Simulation summary

CaLa2HfO6 (R3) | r2SCAN shifted to the HSE06 gap | onset of direct absorption at 1 per μm 6.18 eV | calculated onset above band gap 0.12 eV | onset of direct absorption at 10 per μm 6.35 eV | direct absorption at 589 nm 0.00 per μm | efficiency of an ideal solar cell 0.5 μm thick by direct absorption 0.0 %